Simulation summary

| Formula | Space group | Method | Volume [Å³ per atom] |
|---|---|---|---|
| Al₄CaAs₄Se | R3m, no. 160 | GGA-PBEsol | 25 |